PBEsol ΔSCF on r2SCAN geometries gives a pair made of N incorporated on the O sublattice and an O monovacancy in hafnon (hafnium silicate) (charge +3, atom: Hf with 6 O at 2.02 to 2.31 Å and 1 N at 2.34 Å, 2.3 Å from the defect) (remark: such values missed their lab check, which had only other elements; the frozen core may make Hf's shifts 10 to 20% too large) an E$_B$(Hf 4f) − E$_B$(Hf 4f, perfect crystal) of 1.00 eV.
PBEsol ΔSCF on r2SCAN geometries gives a pair made of La incorporated on the Hf sublattice and interstitial H in monoclinic hafnium oxide (charge 0, atom: Hf with 7 O at 2.05 to 2.18 Å, 2.7 Å from the defect) (remark: such values missed their lab check, which had only other elements; the frozen core may make Hf's shifts 10 to 20% too large) an E$_B$(Hf 4f) − E$_B$(Hf 4f, perfect crystal) of 0.18 eV.
r2SCAN ΔSCF on HSE06 geometries gives a Hf atom (bonded to 6 O at 1.94 to 2.45 Å and 1 S at 2.74 Å; bonded to the added S; 3.4 Å into the amorphous HfO2 from the interface) at an O vacancy with added S (charge +2; 2.6 Å into the amorphous HfO2 from the interface) in a stack of non-crystalline HfO$_2$ layer over a non-crystalline In$_2$O$_3$ underlayer (remark: atoms' shifts narrowly missed their lab check; one small model of the interface; includes a wider rearrangement of the stack; the frozen core made Hf's shifts 21% too large in test molecules) a Hf 4f BE shift (reference: mean peak position inside the amorphous HfO$_2$, defect absent) of -0.33 eV.
r2SCAN ΔSCF on HSE06 geometries predicts that a Hf atom (bonded to 6 O at 1.95 to 2.40 Å and 1 F at 2.43 Å; bonded to the added F; 2.2 Å into the amorphous HfO2 from the interface) at a Ge dangling bond (backed by three Ge) with added F (charge 0; at the interface) in a stack of HfO$_2$ on (001) germanium (remark: atoms' shifts narrowly missed their lab check; one small model of the interface; the frozen core made Hf's shifts 21% too large in test molecules) has a Hf 4f chemical shift relative to the same atom in the absence of the defect of 0.16 eV.
PBEsol ΔSCF on HSE06 geometries predicts that a Hf atom (bonded to 6 O at 1.86 to 2.57 Å; 2.5 Å from the defect's centre; 2.2 Å into the amorphous HfO2 from the SiO2/HfO2 interface nearest the channel's lower face) at interstitial H (charge +1; 1.2 Å into the amorphous HfO2 from the SiO2/HfO2 interface nearest the channel's lower face) in a stack of HfO$_2$/SiO$_2$ (IL)/Si(110) (remark: atoms' shifts narrowly missed their lab check; one small model of the interface; without the defect, a final state kept from drawing electrons into an empty level; a final state kept from drawing electrons into an empty level; the frozen core made Hf's shifts 21% too large in test molecules) has a Hf 4f chemical shift relative to the same atom in the absence of the defect of 0.40 eV, an initial-state Hf 4f binding energy shift relative to the same atom in the defect-free structure of 0.42 eV and a final-state (screening) contribution to the Hf 4f binding energy shift relative to the same atom in the defect-free structure of -0.02 eV.
PBEsol ΔSCF on r2SCAN geometries gives a pair made of Hf incorporated on the Al sublattice and a N monovacancy in aluminum nitride (charge -2, atom: Hf with 4 N at 2.13 to 2.94 Å and 3 Al at 2.70 to 2.76 Å, part of the defect) (remark: such values missed their lab check, which had only other elements; the frozen core may make Hf's shifts 10 to 20% too large) a Hf 4f core-level binding energy shift relative to substitutional Hf on the Al site in charge state +1 of -3.33 eV.
PBEsol ΔSCF on HSE06+D3(BJ) geometries predicts that a Hf atom (bonded to 6 O at 1.97 to 2.25 Å and 1 F at 2.13 Å; bonded to the added F; 2.3 Å into the amorphous HfO2 from the interface) at an O dangling bond (backed by two Hf) with F in place of the O (charge 0; 1.4 Å into the amorphous HfO2 from the interface) in a stack of amorphous HfO$_2$ on single-layer WSe$_2$ (remark: atoms' shifts narrowly missed their lab check; one small model of the interface; the frozen core made Hf's shifts 21% too large in test molecules) has a Hf 4f BE shift (reference: mean peak position inside the amorphous HfO$_2$, defect absent) of 0.19 eV, an initial-state contribution to the Hf 4f core-level shift relative to the mean line position inside defect-free amorphous HfO$_2$ of 0.22 eV and a final-state shift ΔE$_{FS}$(Hf 4f) vs. the mean line inside a-HfO$_2$ without the defect of -0.03 eV.
r2SCAN ΔSCF predicts that Hf on Al's site next to a vacancy of O in alpha-Al2O3 (R-3c) (charge -3, atom: Hf with 5 O at 2.10 to 2.35 Å and 3 Al at 2.51 to 2.56 Å, part of the defect) (remark: such values missed their lab check, which had only other elements; the frozen core may make Hf's shifts 10 to 20% too large) has a Hf 4f core-level binding energy shift relative to substitutional Hf on the Al site in charge state +1 of -6.24 eV, an initial-state contribution to the Hf 4f core-level shift relative to substitutional Hf on the Al site in charge state +1 of -5.35 eV and a final-state contribution to the Hf 4f core-level shift relative to Hf on the Al site in charge state +1 of -0.89 eV.
HSE06 ΔSCF gives a Hf atom (bonded to 6 O at 2.01 to 2.28 Å; 2.1 Å from the defect's centre; 3.8 Å into the amorphous HfO2 from the interface) at an O vacancy (charge 0; 3.1 Å into the amorphous HfO2 from the interface) in a stack of non-crystalline HfO$_2$ layer over a non-crystalline InGaZn$_4$O$_7$ underlayer (remark: atoms' shifts narrowly missed their lab check; one small model of the interface; includes a wider rearrangement of the stack; the frozen core made Hf's shifts 21% too large in test molecules) a Hf 4f BE shift (reference: mean peak position inside the amorphous HfO$_2$, defect absent) of -0.24 eV.
PBEsol ΔSCF on r2SCAN geometries gives a Hf atom (bonded to 5 O at 1.99 to 2.25 Å, 1 F at 2.11 Å and 1 Pt at 3.20 Å; bonded to the added F; 3.0 Å into the monoclinic HfO2(010) from the electrode's outer plane) at F on O's site (2.4 Å into the monoclinic HfO2(010) from the electrode's outer plane) in a stack of monoclinic-phase HfO$_2$(010) between two Pt(111) electrodes (remark: atoms' shifts narrowly missed their lab check; one small model of the interface; the frozen core made Hf's shifts 21% too large in test molecules) a Hf 4f chemical shift relative to the same atom in the absence of the defect of 0.34 eV, an initial-state Hf 4f binding energy shift relative to the same atom in the defect-free structure of 0.29 eV and a final-state (screening) contribution to the Hf 4f binding energy shift relative to the same atom in the defect-free structure of 0.05 eV.
PBEsol ΔSCF on r2SCAN geometries gives a Hf atom (bonded to 6 O at 2.04 to 2.47 Å and 1 H at 2.05 Å; bonded to the added H; 2.9 Å into the monoclinic HfO2(001) from the electrode's outer plane) at interstitial H (1.8 Å into the monoclinic HfO2(001) from the electrode's outer plane) in a stack of monoclinic HfO2(001) between Ti3AlC(001) electrodes (remark: atoms' shifts narrowly missed their lab check; one small model of the interface; the stack's own moments are left out; without the defect, a final state screened by an electron from the metal, up to 1 eV under the poorly screened one; a final state screened by an electron from the metal, up to 1 eV under the poorly screened one; the frozen core made Hf's shifts 21% too large in test molecules) a Hf 4f chemical shift relative to the same atom in the absence of the defect of -0.01 eV, an initial-state Hf 4f binding energy shift relative to the same atom in the defect-free structure of 0.01 eV and a final-state (screening) contribution to the Hf 4f binding energy shift relative to the same atom in the defect-free structure of -0.02 eV.
HSE06 ΔSCF predicts that a Hf atom (bonded to 1 H at 1.91 Å and 6 O at 2.04 to 2.19 Å; bonded to the added H; 3.3 Å into the amorphous HfO2 from the interface) at interstitial H (charge -1; 3.5 Å into the amorphous HfO2 from the interface) in a stack of non-crystalline HfO$_2$ layer over a non-crystalline Al$_2$O$_3$ underlayer (remark: atoms' shifts narrowly missed their lab check; one small model of the interface; includes a wider rearrangement of the stack; the frozen core made Hf's shifts 21% too large in test molecules) has a Hf 4f chemical shift relative to the same atom in the absence of the defect of -0.57 eV.
r2SCAN ΔSCF on HSE06 geometries predicts that a Hf atom (bonded to 6 O at 2.02 to 2.47 Å and 1 H at 2.33 Å; bonded to the added H; 4.5 Å into the amorphous HfO2 from the interface) at interstitial H (charge +1; 5.6 Å into the amorphous HfO2 from the interface) in a stack of non-crystalline HfO$_2$ layer over a non-crystalline In$_3$GaZn$_2$O$_8$ underlayer (remark: atoms' shifts narrowly missed their lab check; one small model of the interface; the frozen core made Hf's shifts 21% too large in test molecules) has a Hf 4f chemical shift relative to the same atom in the absence of the defect of 0.47 eV.
r2SCAN ΔSCF on HSE06 geometries predicts that a Hf atom (bonded to 6 O at 1.99 to 2.15 Å; 3.7 Å from the defect's centre; 3.3 Å into the amorphous Hf0.5Zr0.5O2 from the interface) at interstitial H (charge +1; 4.6 Å into the amorphous Hf0.5Zr0.5O2 from the interface) in a stack of non-crystalline Hf$_{0.5}$Zr$_{0.5}$O$_2$ layer over a non-crystalline SiO$_2$ underlayer (remark: atoms' shifts narrowly missed their lab check; one small model of the interface; the frozen core made Hf's shifts 21% too large in test molecules) has a Hf 4f BE shift (reference: mean peak position inside the amorphous Hf$_{0.5}$Zr$_{0.5}$O$_2$, defect absent) of -0.05 eV.
r2SCAN ΔSCF predicts that a pair made of Hf incorporated on the Y sublattice and interstitial H in bixbyite yttrium oxide (charge 0, on the Y site with 6 O at 2.28 Å, atom: Hf with 6 O at 2.06 to 2.14 Å, part of the defect) (remark: such values missed their lab check, which had only other elements; the frozen core may make Hf's shifts 10 to 20% too large) has a Hf 4f core-level binding energy shift relative to substitutional Hf on the Y site in charge state +1 of -0.30 eV, an initial-state contribution to the Hf 4f core-level shift relative to substitutional Hf on the Y site in charge state +1 of -0.31 eV and a final-state contribution to the Hf 4f core-level shift relative to Hf on the Y site in charge state +1 of 0.01 eV.
PBEsol ΔSCF on HSE06+D3(BJ) geometries predicts that a Hf atom (bonded to 5 O at 2.07 to 2.17 Å and 1 Hf at 3.42 Å; 1.9 Å from the defect's centre; 5.0 Å into the amorphous HfO2 from the interface) at an O vacancy (charge 0; 3.2 Å into the amorphous HfO2 from the interface) in a stack of amorphous HfO2 on monolayer WS2 (remark: atoms' shifts narrowly missed their lab check; one small model of the interface; the frozen core made Hf's shifts 21% too large in test molecules) has a Hf 4f chemical shift relative to the same atom in the absence of the defect of -0.31 eV, an initial-state Hf 4f binding energy shift relative to the same atom in the defect-free structure of 0.20 eV and a final-state (screening) contribution to the Hf 4f binding energy shift relative to the same atom in the defect-free structure of -0.51 eV.
r2SCAN ΔSCF on HSE06+D3(BJ) geometries predicts that a Hf atom (bonded to 5 O at 1.95 to 2.24 Å and 1 F at 2.18 Å; bonded to the added F; 2.3 Å into the amorphous HfO2 from the interface) at an O vacancy with added F (charge +1; 1.0 Å into the amorphous HfO2 from the interface) in a stack of amorphous HfO$_2$ on single-layer MoS$_2$ (remark: atoms' shifts narrowly missed their lab check; one small model of the interface; the frozen core made Hf's shifts 21% too large in test molecules) has a Hf 4f chemical shift relative to the same atom in the absence of the defect of 0.69 eV.